First-principles data

| Compound | Case | Method | R(Co-O) in the transition-state geometry, new bond [Å] | R(Co-C) in the transition-state geometry, bond broken [Å] | Lower bound on the size of the imaginary frequency along the reaction coordinate at the TS [cm^-1] |
|---|---|---|---|---|---|
| hydroxylated α-Al2O3(0001) surface (15.3 bridging OH nm⁻²) | reaction Co(CO)3(NO) → Co(CO)2(NO)* + CO (neutral ligand's displacement), surface cell area 1.37 nm² | r2SCAN+rVV10 | 2.35 | 2.55 | 162 |